Computed values

compound & space group & functional & remark & total magnetic moment per atom [μ_B/atom] \\
\hline
AgInSi2AsP3 & P1, no. 1 & r2SCAN meta-GGA & - & 0.00 \\
KNaCa2W2Re2O16 & P2, no. 3 & r2SCAN meta-GGA & - & 0.00 \\
Ba2ZrTiO6 & Fm-3m, no. 225 & B3LYP & - & 0.00 \\
Cs2Zn3Se4 & Ibam, no. 72 & r2SCAN meta-GGA & - & 0.00 \\
Cs4PrDy2BiS8 & C2/m, no. 12 & r2SCAN meta-GGA & 4f moments left out & 0.00 \\
Li2CoZnH6 & Fm-3m & GGA-PBEsol & - & 0.00 \\
Ba2AgReN4 & P2_1/m, no. 11 & r2SCAN meta-GGA & - & 0.00 \\
GdMgRuB6 & P2/m, no. 10 & r2SCAN meta-GGA & the magnetic order is undecided & 0.77 \\
Tl2Sr2Pb2Mg3Ge4S16 & I-42d, no. 122 & HSE06 hybrid DFT & - & 0.00 \\
Pd3GeO8 & R-3m, no. 166 & r2SCAN meta-GGA & - & 0.00 \\
La3IrO7 & Cmcm, no. 63 & r2SCAN meta-GGA & - & 0.00 \\
Cr3Te5 & Pm-3m & SCAN & - & 1.52 \\